Simulation summary

At the DFT-PBEsol level, Ga2AlInS6 [R3] shows an electron band mass of 0.11 m_0.